Computed values

Q: What does derived from Berry phases for the Born charges (r²SCAN+U) give for TiV2O4 (space group Fd-3m)?
A: The largest principal Born effective charge of V is 2.01 e.

Task: estimate the r²SCAN result for the (211) facet of pyrochlore Tl2Mn2O7.
Answer: work function 5.49 eV

Q: What does r²SCAN+rVV10 give for cubic RbNaTa2O6 (space group Fm-3m)?
A: The heat of formation is -2.90 eV atom⁻¹.

Q: What does HSE06 give for monoclinic Lu2WO6 (space group P2/c)?
A: The computed direct band gap is 4.75 eV and the computed Eg^SOC is 4.66 eV.

Task: estimate the r²SCAN result for the (110) surface of Mg2PdIn (space group F-43m).
Answer: surface energy γ 0.74 J m-2

Task: estimate the HSE06 result for monoclinic Cu2SiSe3 (space group Cc).
Answer: computed electronic band gap 1.46 eV

Q: What does phonons alone in r²SCAN, at 300 K give for cubic MgTi3N4 (space group Pm-3m) (spin-orbit: if heavy)?
A: The intrinsic (phonon-limited) resistivity ρ at 300 K is 20.44 μΩ·cm and the electron MFP at 300 K (r²SCAN, incl. SOC correction if any) is 5.6 nm.

Q: What does r²SCAN give for hexagonal ScCu3Al2 (space group P6_3/mmc)?
A: The K0 is 118 GPa.